Computed values

[GW (G0W0@PBE)] SiGe in No. 166: computed energy gap = 0.9 eV [lab value: Si0.5Ge0.5 (alloy, amorphous): optical gap = 1.45 eV (film, hydrogenated a-Si,Ge:H, about 50 at.% Ge, glow discharge, Tauc plot)]